Calculated properties

formula  space group  system  functional  remark  result
AlMo₃  Pm-3n, cubic  Cd_Mo, rich limits from the elemental reference phases or the onset of spontaneous vacancy formation, neglecting secondary compound phases  r2SCAN meta-GGA  not checked against measurements  solution energy of Cd under Mo-rich conditions, relative to bulk Cd 2.66 eV; solution energy of Cd under Al-rich conditions, relative to bulk Cd 2.32 eV
H-passivated Si(111) (initially one H per top-layer Si) with HF added at a coverage of 1.7 nm⁻²  -  recoil ejection of Si from the surface, kick along the outward normal to the Si atom and not to its ligands, which has 1 Si-Si, 2 Si-F and 1 Si-H bonds to the surface or its ligands and lies 0.65 Å below the highest atom, 1.15 nm² cell at 0 K, one trajectory after a recoil of 5.19 eV, the departing fragment being the kicked atoms with any ligands that hung on them, less any that have broken away  r²SCAN molecular dynamics  may be off, as the trajectory didn't conserve energy well  force pulling the departing fragment back at t = 21.96 fs 1.48 eV/Å; force pulling the departing fragment back at t = 49.67 fs 0.58 eV/Å; force pulling the departing fragment back at t = 81.43 fs 0.43 eV/Å; force pulling the departing fragment back at t = 118 fs 0.54 eV/Å
one H atom on freestanding graphene bearing a divacancy whose 4 pore-rim carbon atoms have been exchanged for O  -  -  RPBE-D3(0) on r²SCAN+rVV10 geometries  barely checked against measurements  E_ads at the preferred site (vs. isolated atom, > 0 if bound) 2.15 eV; relative energy at the most stable site, ½ H₂ reference 0.13 eV; energy of the deepest site relative to adsorption on the pristine sheet -1.32 eV
rutile tin dioxide  -  N_O, N↑ − N↓ equivalent to 1 μB at q = +4 and 2 μB at q = +3, higher-lying local minimum at q = +3  HISS  it has rearranged away from the named sites; the same atoms are lower as another defect; one charge is never the lowest (negative U); such values missed their lab check  reorganisation energy λ for q = +4, starting at the q = +3 equilibrium geometry 1.20 eV; Huang–Rhys factor in charge state +4, starting from the geometry of charge state +3 40; accepting-mode phonon energy ħΩ for charge state +4, along the +4/+3 configuration coordinate 25 meV; accepting-mode phonon energy ħΩ for charge state +3, along the +4/+3 configuration coordinate 24 meV; free-to-bound emission linewidth at 0 K (hole capture in charge state +3) 0.52 eV
aluminum nitride  -  S_N-Ga_Al associate, charge -1, atom: Ga with 3 N at 2.06 to 2.08 Å, 1 S at 2.44 Å and 2 Al at 2.44 to 2.45 Å, part of the defect  r2SCAN meta-GGA  -  ground-state Bader charge of Ga 0.45 e
diffusion of N atoms along the Σ5 (210) symmetric tilt grain boundary ([001] tilt axis) in bcc Mo  -  -  r2SCAN meta-GGA  this method missed its lab check  ΔE_sub of N relative to the most stable N state there 0.34 eV; interstitial nitrogen energy relative to the most stable nitrogen state there 0.00 eV
polar orthorhombic Hf₀.₅Zr₀.₅O₂ (space group Pca2₁)  -  -1% biaxially strained (011) film, disorder represented by a single Hf₁₆Zr₁₆O₆₄ SQS, concerted polarization flip via Pbcm as the oxygens pass between cations from one side of their plane to the other  r²SCAN+rVV10  not checked against measurements  polarization reversal barrier 149.0 meV per formula unit; spontaneous polarisation along c, taken as half the switched charge 66.3 μC/cm2; out-of-plane P_s 47.3 μC/cm2
splitting of Ga(OH)F(H₂O)-OGa(OH)₂(H₂O) (Ga₂O₃ model cluster) at the Ga–O bond by H₂O₂ (its O–O bond remaining unbroken) under aqueous conditions  -  explicit solvation by 3 further H2O, 1 mol dm⁻³ etchant, mechanism in which the metal first coordinates the new ligand  ωB97M-V/SMD//B3LYP-D4  this method missed its lab check; includes the metal's uptake of water; the metal may hold too few waters; forms with a further bridge, which can be much lower, were left out  ΔG_RC relative to isolated reactants (T = 25 °C) -17.3 kJ mol⁻¹; ΔG_TS1 relative to the sum of the isolated reactants (Ga–O bond making, T = 25 °C) 6.5 kJ mol⁻¹; relative Gibbs energy of intermediate 1 (bond intact, new group other than H2O on the metal center, 25 °C, separated reactants = 0) -5.1 kJ mol⁻¹; Gibbs free energy change from the isolated reactants to the second transition state (involving 2 H transfers) at 25 °C 17.3 kJ mol⁻¹; relative Gibbs energy ΔG of INT2 (bond uncleaved, incoming non-water group bound to the metal, 25 °C, separated reactants as zero) -13.2 kJ mol⁻¹; G(TS3, Ga-O breaking + H transfer) − G(separated reactants) at 25 °C 23.1 kJ mol⁻¹
monoclinic hafnium oxide  -  Va_O-Ti_Hf associate, 3-coordinate O site, mean O–Hf bond length 2.08 Å, spin-only moments 0 μB (charge +2) and 1 μB (charge +1)  HSE06 hybrid DFT  such barriers missed their lab check, and real ones can be far lower  classical electron-capture energy barrier from the crossing of the configuration-coordinate curves, initial charge +2 0.67 eV; nonradiative electron capture barrier in the Marcus approximation, charge state +2 before capture 0.61 eV
rearranged form of bare C54-TiSi2(001), after adsorbing 7.7 N per nm²  -  removal of one surface atom as Ti(g), 1.57 nm² cell  RPBE//r²SCAN+rVV10  not checked against measurements; a rebuilt layer, which a real surface needn't reach; an upper bound  energy cost of removal at the easiest site found, with any ligands abstracted from the surface 6.25 eV
O_i in a-In-Ga-Zn-O (In:Ga:Zn = 1:1:2)  -  site hosting a peroxide anion at net defect charge 0, cation–O distances 1.89 and 1.97 Å (both Ga) for one atom, 2.10 Å (Zn) and 2.14 Å (In) for the other  HSE06 (relaxed in HSE06)  a learned potential made the glass; not checked against measurements, and a related check on crystals missed; one site in one model; includes a lasting rearrangement of the glass  (-2/0) CTL above the VBM 1.36 eV
hexagonal La2O3  P-3m1  Hf on La's site next to interstitial H, charge 0, at a 4-fold site of O, Cs symmetry, local vibrational mode: the 2nd highest of 5  r2SCAN meta-GGA  -  proportion of the vibrational mode's kinetic energy localised on the hydrogen of the defect 0.93; angle of the mode eigenvector to the crystallographic c axis at the defect's hydrogen atom 82 °
theta-alumina  -  Si_Al-Mg_Al associate, defect charge 0, C1 point symmetry  HSE06 at r²SCAN's lattice  -  average Si–O bond length over 4 bonds to the defect Si 1.641 Å
hydroxylated anatase TiO2(001), with 4.7 terminal OH per nm²  -  N atom (bonded to 2 C and Si, and to Ti of the surface) of intact adsorbed SiMe2(NMe2)2, coverage 0.78 per nm²  PBEsol ΔSCF on r²SCAN+rVV10 geometries  its lab check passed, but had no case like this; the real surface's full reconstruction is left out; at best metastable, as a reacted form is lower  N 1s binding energy (referenced to the vacuum level of the adsorbate-free surface, calibrated to one measured line) 404.11 eV
AbC/BcA-stacked ZrSSe over HfSe₂ (Se, Zr and S planes from the bottom up)  -  stacking notation starts at the bottom, capitals mark anions, common in-plane lattice imposed on the layers  rev-vdW-DF2 with spin-orbit coupling  not checked against measurements; rough, as the gap is nearly or fully closed  zone-center VBM energy with the top-side vacuum level set to zero -5.431 eV; projected weight of the highest-energy valence band state on layer 1 from the bottom 99 %; projected weight of the highest-energy valence band state on layer 2 from the bottom 1 %; E_C(M) − E_vac,top -5.355 eV; proportion of the conduction-band-edge state localised in layer 1 from the bottom 15 %; proportion of the conduction-band-edge state localised in layer 2 from the bottom 85 %
ordered Hf₀.₅Zr₀.₅O₂  Pc, monoclinic  Hᵢ-Hᵢ associate, polar orthorhombic phase, Hf and Zr in alternate (001) planes, charge -2, C1 symmetry, local vibrational mode: the 6th highest of 6, shared by the defect's H and H  r2SCAN meta-GGA  -  ν_harm 903 1/cm
gaseous Co(CH3O)(EtCp)  -  -  ωB97M-V//ωB97X-D3(BJ)  -  multiplicity of the most stable spin state 4
reactant complex of the gas-phase ligand exchange Ti(CH3)Cl3 + Al(N(CH3)2)3 → Ti(N(CH3)2)(CH3)Cl2 + Al(N(CH3)2)2Cl  -  in the singlet electronic state  ωB97X-D3(BJ)  -  d(Ti–Cl) for the bond broken by the reaction 2.20 Å; Mayer bond order (MBO) of the Ti–Cl bond cleaved during the reaction 1.22; d(Al–N) for the bond broken by the reaction 2.00 Å; Mayer bond order (MBO) of the Al–N bond cleaved during the reaction 0.48; d(Ti–N) for the bond formed by the reaction 1.96 Å; Mayer bond order of the Ti–N bond formed in the reaction 0.87
am-Ga₂O₃  -  Ga atom (bonded to 5 O; 2.87 Å from the defect) at interstitial H (charge -1; as H on metal; nearest metals Ga at 1.7 Å, Ga at 1.8 Å, Ga at 2.6 Å, Ga at 2.9 Å and Ga at 3.2 Å)  r2SCAN meta-GGA  not checked against measurements; a learned potential made the glass; usually not the lowest form at this charge; without the cell's charged background, about 0.2 eV higher per unit of positive charge; with the core hole its sign may differ  initial-state Ga 1s core-level shift (CLS) from the mean Ga binding energy in the defect-free film -0.34 eV; initial-state contribution to the Ga 1s binding energy shift, referenced to the same atom with no defect present -0.35 eV
hydroxylated monoclinic-phase ZrO₂(-111) slab with 2.3 on-top OH, 2.3 bridging OH and 2.3 H₂O per nm²  -  reaction O-H* + Ti(NMe2)4 → O-Ti(NMe2)3* + HNMe2 (first ligand exchange), cell cross-section 1.33 nm² parallel to the surface  r²SCAN+rVV10  this method missed its lab check on barriers; a barrierless path may exist; a lower path may exist  activation barrier relative to the adsorbed state 0.19 eV; transition-state energy relative to the separated reactants -0.82 eV; reverse barrier from the adsorbed products 0.58 eV; overall barrier height, largest energy difference between any state and a later, higher one, counting desorption 0.19 eV
amorphous InGaZnO₄ with 6.9 OH/nm²  -  loss peak (mostly the Si-H stretch of SiH2 bonded to N and O; the higher in wavenumber of 2 such) in the infrared difference spectrum (after less before, reacting groups only, field normal to the surface, 20 cm-1 line width) of the step O-SiH2(NHtBu)* + H2O → O-SiH2(OH)* + tBuNH2 (earlier: SiH2(NHtBu)2 binds at O-H and loses NHtBu as tBuNH2), cell covering 1.2 square nanometres  r²SCAN+rVV10  not checked against measurements; one small patch, and a learned potential made the glass; the product may have lower forms  I_IR lost per cell (one line of equal height) 29 km/mol
phosphorus-doped InSb (F-43m) with a dopant concentration of 4.5×10²⁰ atoms/cm³ (3.12% of the antimony replaced)  -  periodically repeated neutral impurity, at the pure host's r2SCAN+rVV10 lattice constants, SOC not included  r2SCAN meta-GGA  not checked against measurements  number of itinerant carriers in the host bands per dopant 0.00
Pt/1T-PtS₂ monolayer (single adatom)  -  -  transition-state theory on PBEsol with r²SCAN+rVV10's prefactor  the same calculation in r2SCAN+rVV10 missed its lab check on barriers  adatom hop rate per path along the easy diffusion direction at 25 °C 4.4e+10 s⁻¹; adatom hop rate per path along the easy diffusion direction at 100 °C 9.6e+10 s⁻¹
clean RuAl(110)  -  ordered monolayer of the phosphonic acid C12H27O3P (R-PO(OH)2 → RPO3H* + ½ H2, R = dodecyl), packing density 3.19 molecules/nm², 2 per supercell  optB88-vdW on rev-vdW-DF2 geometries  this kind of calculation missed its lab check; r2SCAN+rVV10's magnetism here may be an artefact; such changes were mostly too negative; noisy by about 0.05 eV  work function shift relative to the uncoated surface -1.37 eV